Within RPBE//rev-vdW-DF2, the elementary step MoO(CH₂CHCHCH₂)* + * → Mo(CH₂CHCHCH₂)* + O* on Mo(110) (remark: close to its periodic image, so may depend on the cell's size; no saddle was found on the path) is found to have a forward barrier on the proposed reaction coordinate, measured from the adsorbed reactant of 0.61 eV.